Within MACE-MPA-0+D3(BJ) (machine-learned potential), the cadmium magnesium selenide Cd2Mg5Se7 [R3m] is found to have a shear modulus (Hill average) of 15.52 GPa, a Young's modulus (Hill average) of 42.12 GPa, an elastic constant C11 of 76.47 GPa, an elastic constant C12 of 39.29 GPa, an elastic constant C13 of 32.77 GPa and an elastic constant C33 of 79.19 GPa.

Ta3Cr2 intermetallic [I4/mmm] was studied in HSEsol, where its volume equals 15.0 Å³ per atom.

Within MACE-MPA-0 (machine-learned potential), Zn2GaAl [C2/m] (at 16 GPa) is found to have a volume of 14.0 Å³ per atom.

RhNiAl2 intermetallic [Fm-3m] was studied in GGA-PBEsol, where its formation energy equals -0.83 eV per atom.

Within HSE06, HfMoGe [Pnma] is found to have a volume of 17.0 Å³ per atom.

LaYZn2In2 [P-3m1] was studied in PET-OMAD-S (machine-learned potential), where its elastic constant C44 equals 38.41 GPa, its Poisson's ratio (Hill average) equals 0.251, its longitudinal speed of sound in a polycrystal equals 4.008 km/s, its transverse speed of sound in a polycrystal equals 2.311 km/s and its elastic Debye temperature equals 267.1 K.

V2TiSiC4 [P3m1] (+2.25% uniaxial strain along [0001]) was studied in GFN1-xTB (tight binding), where its volume equals 11.1 Å³ per atom.

TiAu2 intermetallic [I4/mmm] was studied in PBEsol+SOC, where its net magnetic moment equals 0.11 μB per atom.